First-principles data

| Formula | Space group | Case | Method | Remark | Result | experiment |
|---|---|---|---|---|---|---|
| MgPtPd2 | P4/mmm | -2% biaxial strain in the (001) plane | DFT (LDA) | doubtful | energy relative to the unstrained cell 6.133 meV/atom | - |
| CsNaS2 | Imm2 | - | DFT-r2SCAN | - | formation energy -0.97 eV per atom | - |
| wurtzite ZnS | #186 | - | DD-RSH-CAM | - | calculated smallest direct gap 4.148 eV | band gap = 3.91 eV (2H, 2 K, gap at Gamma) |
| hafnium titanium nitride (Hf<sub>2</sub>TiN) | #65 | - | DFT-HSE06 | - | calculated band gap 0.00 eV | - |
| AlB2-type VB<sub>2</sub> | - | - | DFT-PBEsol | - | density of states within about 0.4 eV of the Fermi level 0.388 states/eV per atom; Drude plasma energy (mean over directions) 6.147 eV; Drude plasma energy (in the basal plane) 5.849 eV; Drude plasma energy (along c) 6.705 eV; resistivity times mean free path, ρλ (mean over directions) 7.123 10⁻¹⁶ Ω m²; resistivity times mean free path, ρλ (in the basal plane) 7.625 10⁻¹⁶ Ω m² | - |
| InGaAl2P4 | Amm2 | - | DFT-PBEsol | - | bulk modulus 80 GPa | - |
| L21 TaFe<sub>2</sub>Al | - | under 16 GPa | DFT-r2SCAN | - | lowest optical phonon at the zone centre (negative if imaginary) 247.7 cm⁻¹; mean lattice thermal conductivity at 300 K 47.86 W/(m K); mean lattice thermal conductivity at 300 K with a single isotope of each element 48.45 W/(m K) | - |
| Ba<sub>3</sub>Sb<sub>2</sub>O<sub>8</sub> | #166 | +2.4% equibiaxial strain in (0001), other strain components zero | PBEsol+D3 | - | energy relative to the unstrained cell 9.161 meV/atom; mean in-plane stress, positive in tension 3.396 GPa | - |